First-principles data

Compound  Symmetry  Case  Theory  Remark  EA [eV]
BiCa4PO  I4mm, no. 107  (110) facet, half a plane of Ca termination above Ca2BiPO, from the bulk band edges  r²SCAN  -  1.18
AgMnInTe3  Cm  (010) surface, ending in AgMnInTe3 over AgMnInTe3, from the bulk band edges  HSE06  -  4.13
Sn3Sr14As12  R3, no. 146  (10-11) facet, Sr termination above As, from the bulk band edges  r²SCAN+rVV10  -  2.70
Sn3GeO8  Immm  (001) surface, ending in 2 O over Sn3GeO4, from the bulk band edges  r²SCAN  -  6.18
IrSb2  P2_1/c, no. 14  (100) facet, Sb termination above Ir, from the bulk band edges  r²SCAN  -  4.26
La4CaSi3O13  P6_3, no. 173  (10-10) facet, O termination above O and SiO, from the bulk band edges  r²SCAN  -  1.77
TmP5  P2_1/m, no. 11  (10-1) facet, 2 P termination above TmP2, from the bulk band edges  r²SCAN  4f levels left out  5.34
Mg3HgS4  P-43m  (110) surface, ending in Mg2S2 over MgHgS2, from the bulk band edges  HSE06  -  3.84
Ruddlesden-Popper Ti2Ca3O7  -  (110) facet, O (out of CaO) termination above Ca (out of CaO) and O, from the bulk band edges  HSE06  -  2.80
AgCuSr2As2  P-6m2, no. 187  (0001) facet, half a plane of Sr termination above CuAs, from the bulk band edges  HSE06  The ionisation energy lies outside the usual range, so it may be wrong  0.84
NdP5  P21/m  (010) surface, ending in half a plane of NdP over P, from the bulk band edges  HSE06  4f levels left out  4.23
Ga6La4O15  Ima2, no. 46  (110) facet, half a plane of Ga termination above O, from the bulk band edges  HSE06  -  2.25